First-principles data

formula, symmetry, system, theory, remark, result, lab value
Ba2ZrTiO6, Pmm2, at 6 GPa, GLLB-SC, doubtful, directionally averaged hole effective mass (harmonic mean) 1.496 m0, -
Li6S2HI, C2, "ε_biax = +3% in the (001) plane, all other strains zero", PBEsol+D3, -, directionally averaged hole effective mass (harmonic mean) 1.129 m0; strain energy 7.005 meV atom⁻¹; average in-plane stress (σ_xx + σ_yy)/2 (tensile > 0) 2.005 GPa, -
Sn4S2SeTe, -, sheet, DFT-PBEsol, -, directionally averaged hole effective mass (harmonic mean) 0.151 m0, -
ordered SnS0.5Se1.5, C2/m, "ε_biax = +2% in the (100) plane, all other strains zero", PBEsol+D3, doubtful, directionally averaged hole effective mass (harmonic mean) 0.499 m0, -
MgGe2TeO6, Fm-3m, -, RPBE, doubtful, directionally averaged hole effective mass (harmonic mean) 1.306 m0, -
ordered MgS0.8Se0.2, R3m, -, DFT-PBE, -, directionally averaged hole effective mass (harmonic mean) 0.728 m0, -
SrPbTi2O6, I-42m, -, DFT-PBEsol, doubtful, directionally averaged hole effective mass (harmonic mean) 1.032 m0, -
Al2SeS, -, sheet, DFT (LDA), -, directionally averaged hole effective mass (harmonic mean) 2.277 m0, -
Y2ScBiO6, R3, -, DFT-PBEsol, -, directionally averaged hole effective mass (harmonic mean) 5.601 m0, -
BaHfSi3O9, P-6c2, -0.8% biaxial strain in the (0001) plane, DFT-r2SCAN, -, directionally averaged hole effective mass (harmonic mean) 3.007 m0; strain energy 1.233 meV atom⁻¹; average in-plane stress (σ_xx + σ_yy)/2 (tensile > 0) -1.469 GPa, -
Ba2CaTi3O9, Cmmm, -, DFT-PBEsol, doubtful, directionally averaged hole effective mass (harmonic mean) 1.162 m0, -
ordered Sn0.75Si0.25O2, Immm, (001)-plane biaxial strain: +2.25%, DFT-PBE, -, directionally averaged hole effective mass (harmonic mean) 1.397 m0; strain energy 15.93 meV atom⁻¹; average in-plane stress (σ_xx + σ_yy)/2 (tensile > 0) 9.227 GPa, -
Pb2TiSnO6, Pmm2, (001)-plane biaxial strain: +0.75%, DFT-PBEsol, -, directionally averaged hole effective mass (harmonic mean) 0.582 m0; strain energy 0.991 meV atom⁻¹; average in-plane stress (σ_xx + σ_yy)/2 (tensile > 0) 1.800 GPa, -
wurtzite CdSe, P63mc, -, r2SCAN+D3(BJ), -, directionally averaged hole effective mass (harmonic mean) 0.271 m0, hole mass = 0.6 m_e
ScGaAl2N4, P3m1, -, DFT (LDA), -, directionally averaged hole effective mass (harmonic mean) 0.682 m0, -
ordered CdSe0.25Te0.75, Pmm2, (100)-plane biaxial strain: -1.5%, DFT-r2SCAN, -, directionally averaged hole effective mass (harmonic mean) 0.227 m0; strain energy 3.625 meV atom⁻¹; average in-plane stress (σ_xx + σ_yy)/2 (tensile > 0) -1.029 GPa, -